DFT results

| crystal | space group | case | functional | remark | result |
|---|---|---|---|---|---|
| rhombohedral Rb₂FeSe₂O₆ | #166 | - | BEEF-vdW | - | maximum atom-resolved spin moment 3.603 μB |
| NaCl-type neptunium mononitride | - | (001)-oriented surface, thickness t = 14.4 Å | GGA-PBEsol | doubtful: differences from other cells or methods may come from unequal k-meshes, smearings or other settings | maximum atom-resolved spin moment 2.708 μB |
| rhombohedral BaOsF₆ | #166 | (11-20)-oriented surface, thickness t = 7.5 Å | r²SCAN | - | maximum atom-resolved spin moment 1.185 μB |
| rhombohedral LiGaMn₂O₆ | #146 | - | LDA | - | maximum atom-resolved spin moment 2.380 μB |
| lanthanum stannate pyrochlore | - | rhenium dopant on a tin site, 1 in every 8 substituted | r²SCAN | doubtful: two programs disagree under PBEsol | maximum atom-resolved spin moment 1.797 μB |
| hexagonal VFeSb | #194 | - | r²SCAN | doubtful | maximum atom-resolved spin moment 2.146 μB |
| monoclinic TiVSn₂S₈ | #12 | - | HISS | - | maximum atom-resolved spin moment 1.061 μB |
| MnS2 | P-3m1 | sheet, 3 layers | r2SCAN+rVV10 | - | maximum atom-resolved spin moment 3.108 μB; m_L (most magnetic element) -0.001 μB |
| orthorhombic Ti₃CrN₄ | #47 | neutral chromium vacancy, 32-atom host supercell | HSE | - | maximum atom-resolved spin moment 2.438 μB |
| tetragonal Rb₂RuCl₄Br₂ | #139 | (100)-oriented surface, thickness t = 3.6 Å | HSE | - | maximum atom-resolved spin moment 1.571 μB |
| tetragonal TmBi₂O₄Cl | #123 | - | HSE | - | maximum atom-resolved spin moment 1.975 μB |
| tetragonal Ta₂VO₆ | #136 | - | PBEsol+SOC | not the ground state | maximum atom-resolved spin moment 2.301 μB; largest single-atom μ_orb (magnitude) 0.055 μB |
| orthorhombic Gd₂ZrO₅ | #63 | (001)-oriented surface, thickness t = 5.4 Å | HSE | - | maximum atom-resolved spin moment 6.867 μB |
| La3Cr2N6 | I4/mmm | - | OFR2 | doubtful | maximum atom-resolved spin moment 1.027 μB |
| tetragonal Rb₂MgMnF₆ | #123 | - | GGA-PBEsol | not the ground state | maximum atom-resolved spin moment 4.320 μB |
| rhombohedral Eu₂PI | #166 | (11-20)-oriented surface, thickness t = 4.3 Å | GGA-PBEsol | - | maximum atom-resolved spin moment 6.810 μB |
| L12 Fe3Pt | Pm-3m | Au substituting for Fe, 1 in 24 | HSE12 | - | maximum atom-resolved spin moment 3.410 μB |
| monoclinic CuMnBr₆ | #12 | - | rVV10 | - | maximum atom-resolved spin moment 2.911 μB |
| cubic Cs₂LiFeCl₆ | #225 | (110)-oriented surface, thickness t = 7.1 Å | HSE12s | not the ground state | maximum atom-resolved spin moment 4.212 μB |
| CoCNO2H5Cl2 | C2/c | - | rMGGAC | - | maximum atom-resolved spin moment 2.726 μB |
| FeC6N6H8O2 | C2/m | - | rVV10 | - | maximum atom-resolved spin moment 3.492 μB |
| rhombohedral NiPbF₆ | #148 | - | BEEF-vdW | - | maximum atom-resolved spin moment 1.676 μB |
| trigonal InCdTiCl₆ | #149 | (11-20)-oriented surface, thickness t = 6.6 Å | HSEsol | - | maximum atom-resolved spin moment 0.828 μB |
| cubic Rb₂MnI₆ | #225 | - | WC | - | maximum atom-resolved spin moment 3.189 μB |